Simulation summary

DFT (PBE) predicts that the (110) surface of rock-salt SnSb (Fm-3m) (4.3 Å film) has a calculated E_g of 0.00 eV. In experiments on bulk SnSb (phase not stated), the band gap is 0 eV (a metal, no gap).